Computed values

r²SCAN+rVV10 run on ZrO2 in the polar orthorhombic Pca2_1 phase, (101) film at -3% biaxial strain finished: mean polar displacement of the anions from their fluorite sites = 0.312 Å, mean in-plane stress (positive if tensile) = -12.7 GPa